DFT results

## Si2N2O (Cmc21), Sn on Si's site, charge -1, spin 1/2, about C1 symmetry, nucleus: N with 2 Si at 1.68 to 1.69 Å and 1 Sn at 2.11 Å, 2.11 Å from the atom with the most spin
r²SCAN on HSE06 geometries results
remark: this charge is never the stable one
¹⁴N quadrupole coupling constant e²qQ/h: -2.09 MHz
site spin magnetisation (Voronoi-cell integration): 0.012 electrons